Simulation summary

At the r²SCANh level, the neutral Na vacancy in Mn1 Na1 O6 Si2 (C2/c) (40-atom host supercell) shows a calculated widest gap near the Fermi level of 1.616 eV, a calculated gap between filled and empty levels of 1.616 eV, a net spin moment of the cell of 15 μB and a largest spin moment on one atom of 3.491 μB.

According to HSE06, Sn substituting for N in Ag3NO3Se (R3c) (1 in 4) has a calculated widest gap near the Fermi level of 0.888 eV and a calculated gap between filled and empty levels of 0.000 eV.

At the r2SCAN level, a neutral Ga-on-As antisite (next to 4 Al) in Ga3Al3PAs5 (Pmm2) (24-atom cell) (remark: doubtful: the moment doesn't fit the electron count, so bands are partly filled on this k-mesh) shows a calculated widest gap near the Fermi level of 0.518 eV and a calculated gap between filled and empty levels of 0.000 eV.

At the HSE06 level, an Au-on-Mg substitution (site 2 of 2) in Cd1 Mg2 Te6 Zn3 (P1) (1 out of 4) shows a calculated widest gap near the Fermi level of 1.671 eV and a calculated gap between filled and empty levels of 0.000 eV.

At the HISS level, P substituting for O (site 2 of 2) in BeH2O2 (P212121) (1 in 16) (remark: doubtful: the cell isn't fully relaxed) shows a calculated widest gap near the Fermi level of 3.022 eV, a calculated gap between filled and empty levels of 3.022 eV, a net spin moment of the cell of 1 μB and a largest spin moment on one atom of 0.116 μB.

At the HSE06+D3(BJ) level, As2O3 (arsenious oxide) (C2) shows a calculated widest gap near the Fermi level of 4.482 eV and a calculated gap between filled and empty levels of 4.482 eV. In experiments on As2O3 (phase not stated), the band gap is 4.0 eV (approximate value).

According to r²SCAN+D3(BJ), the neutral Rb vacancy in RbCuCl3 (rubidium copper trichloride) (C2/c) (40-atom host supercell) (remark: doubtful: the moment doesn't fit the electron count, so bands are partly filled on this k-mesh) has a calculated widest gap near the Fermi level of 0.321 eV and a calculated gap between filled and empty levels of 0.000 eV.

At the HSE06 level, Al1 As3 In4 P2 (Imm2) shows a calculated widest gap near the Fermi level of 1.093 eV and a calculated gap between filled and empty levels of 1.093 eV.

According to TASK, an In-on-Ge substitution in As4 Cd2 Ge1 (Pnma) (1 out of 4) has a calculated widest gap near the Fermi level of 0.758 eV and a calculated gap between filled and empty levels of 0.000 eV.

At the HSE06 level, Ca substituting for Ba in BaTiO3 (Amm2) (1 in 8) shows a calculated widest gap near the Fermi level of 3.738 eV and a calculated gap between filled and empty levels of 3.738 eV. In the lab, undoped BaTiO3 (perovskite, P4mm) shows a band gap of 3.22 eV.

According to HSE06, S substituting for Cl in a sheet of WO2Cl2 (12.5% S) (remark: doubtful) has a calculated widest gap near the Fermi level of 1.291 eV.

At the HSE06 level, Ge3STe2 (P1) shows a calculated widest gap near the Fermi level of 0.253 eV and a calculated gap between filled and empty levels of 0.253 eV.

According to r2SCAN, an Ir-on-Sc substitution (site 1 of 2) in O6 Sc1 Y3 (R-3) (1 out of 4) has a calculated widest gap near the Fermi level of 3.009 eV and a calculated gap between filled and empty levels of 3.009 eV.

At the HSE06 level, Ba substituting for K in KHgC2N2I (Cmcm) (1 in 6) shows a calculated widest gap near the Fermi level of 3.156 eV and a calculated gap between filled and empty levels of 0.000 eV.

At the r²SCAN+rVV10 level, an Al-on-Sn substitution (next to 6 S) in S3 Se1 Sn2 (P3m1) (1 out of 8) shows a calculated widest gap near the Fermi level of 0.905 eV and a calculated gap between filled and empty levels of 0.000 eV.

At the r²SCANh level, the neutral Hg vacancy in Ba1 Hg1 Sn1 Sr1 (F-43m) (32-atom host supercell) shows a calculated widest gap near the Fermi level of 0.631 eV and a calculated gap between filled and empty levels of 0.631 eV.

At the r²SCAN+D3(BJ) level, a Te-on-S substitution (site 4 of 4) in Ga1 In3 S2 Se2 (P3m1) (1 out of 12) shows a calculated widest gap near the Fermi level of 1.005 eV and a calculated gap between filled and empty levels of 1.005 eV.

At the B3LYP level, the neutral Al vacancy in Al1 Cu2 In1 O4 (C2/m) (32-atom host supercell) shows a calculated widest gap near the Fermi level of 1.146 eV, a calculated gap between filled and empty levels of 0.499 eV, a net spin moment of the cell of 3 μB and a largest spin moment on one atom of 0.386 μB.

At the r²SCAN+D3(BJ) level, a neutral Ti-on-vanadium antisite in O6 Ta1 Ti1 V1 (P4_2nm) (36-atom host supercell) shows a calculated widest gap near the Fermi level of 1.493 eV and a calculated gap between filled and empty levels of 0.000 eV.

According to vdW-DF2, a Ge-on-Ni substitution in hexagonal perovskite barium nickel trioxide (1 out of 6) has a calculated widest gap near the Fermi level of 1.442 eV and a calculated gap between filled and empty levels of 1.442 eV.

At the HISS level, Fr2Na3Br5 (C2/m) shows a calculated widest gap near the Fermi level of 5.395 eV and a calculated gap between filled and empty levels of 5.395 eV.

At the HSE06 level, Pb4 S4 Se3 Sn3 (Cm) (remark: doubtful: the cells may differ in a second way, such as a distortion that only some of them made, so their differences needn't come from the stated change) shows a calculated widest gap near the Fermi level of 0.294 eV and a calculated gap between filled and empty levels of 0.294 eV.

According to HSE06, Cl substituting for O in NiPtO3 (R-3) (1 in 24) (remark: not the ground state; doubtful) has a calculated widest gap near the Fermi level of 1.991 eV.

According to HSE06, a Ta-on-Sn substitution in chalcopyrite zinc tin diphosphide (I-42d) (1 out of 8) has a calculated widest gap near the Fermi level of 0.530 eV, a calculated gap between filled and empty levels of 0.486 eV, a net spin moment of the cell of 1 μB and a largest spin moment on one atom of 0.565 μB. In experiments on undoped ZnSnP2 (chalcopyrite, I-42d), the band gap is 1.45 eV.